Computed values

LaCu₁₀In (Pmmm) by vdW-DF2 -> near-Fermi-level density of states (DOS, window half-width ≈ 0.4 eV) 0.410 states/eV per atom
BaAuIn₂Ge (I4mm), neutral In_Au, supercell size: 25 atoms, reference: pure elements by PET-OMat-S (machine-learned potential) -> defect formation enthalpy ΔH_f 1.0 eV
Sr₂MgPoO₆ (C2/m) by DFT (PBEsol) -> calculated largest energy gap near the Fermi level 2.956 eV, calculated energy gap between occupied and unoccupied states 1.234 eV
HgFeC₄N₄S₄ (I4̄), neutral C_N, supercell size: 28 atoms, reference: pure elements by DFT (PBEsol) -> defect formation enthalpy ΔH_f 2.7 eV